{"formula": "rhombohedral BiAlO3", "sg": "R3c", "case": "antisite Bi on the Al sublattice", "xc": "the study of a defect (r2SCAN, against HSE06's band edges)", "ΔEf of the defect at midgap under optimal growth conditions for its formation [eV]": 2.81}
{"formula": "Lu2O2(O2)", "sg": "C2/m", "case": "interstitial Ni", "xc": "the study of a defect (r2SCAN, against HSE06's band edges)", "ΔEf of the defect at midgap under optimal growth conditions for its formation [eV]": 1.57, "midgap interstitial formation energy E_form relative to the elemental phase [eV]": -1.37}
{"formula": "ordered Ga0.5Al1.5O3", "sg": "R-3", "case": "Li interstitial", "xc": "the study of a defect (r2SCAN, against HSE06's band edges, with one trapped carrier's self-interaction removed)", "ΔEf of the defect at midgap under optimal growth conditions for its formation [eV]": 1.60, "mid-gap formation enthalpy ΔHf of the Li interstitial (Δμ_Li = 0 relative to the element) [eV]": -0.74}
{"formula": "RhSbTe", "sg": "P2_13", "case": "H interstitial", "xc": "the study of a defect (r2SCAN+rVV10, against HSE06's band edges)", "ΔEf of the defect at midgap under optimal growth conditions for its formation [eV]": 1.14}
{"formula": "zinc-blende indium monophosphide", "sg": "F-43m", "case": "substitutional Ti impurity at the In site", "xc": "the study of a defect (r2SCAN, against HSE06's band edges)", "ΔEf of the defect at midgap under optimal growth conditions for its formation [eV]": 1.57}
{"formula": "ordered In0.5Al0.5P", "sg": "P-4m2", "case": "substitutional Mg impurity at the In site", "xc": "the study of a defect (r2SCAN, against HSE06's band edges)", "ΔEf of the defect at midgap under optimal growth conditions for its formation [eV]": 0.31}
{"formula": "ordered CdSe0.75S0.25", "sg": "Pmn2_1", "case": "substitutional Ag impurity at the Cd site", "xc": "the study of a defect (r2SCAN+rVV10, against HSE06's band edges, with one trapped carrier's self-interaction removed)", "ΔEf of the defect at midgap under optimal growth conditions for its formation [eV]": 0.67}
{"formula": "CdBeTe2", "sg": "Pna21", "case": "Cu on Cd's site", "xc": "the study of a defect (r2SCAN+rVV10, against HSE06's band edges, with one trapped carrier's self-interaction removed)", "ΔEf of the defect at midgap under optimal growth conditions for its formation [eV]": -0.30}